Computed values

ωB97M-V/SMD//B3LYP-D4 run on the aqueous oxidation of the Ge-Ge bond of Ge(GeH3)2(OH)-GeH3 (a cluster model of germanium) by H2O2, 3 further explicit waters, etchant at 1 mol/L, one-step oxidation (remark: this method missed its lab check) finished: transition-state Gibbs free energy relative to separated reactants, formation of 2 Ge-O bonds with Ge-Ge and O-O cleavage at 25 °C = 151.2 kJ/mol